compound	case	functional	remark	⟨N<sub>bonds</sub>⟩ (molecule–surface) [per molecule]
pristine (110) facet of Ta	ordered monolayer of the carboxylic acid C5H10O2 (R-COOH → RCOO* + ½ H2, R = butyl), surface density 3.72 molecules per nm², 2 in each cell	rev-vdW-DF2	a carboxylate has bent over, and binds through its carbon too	7.5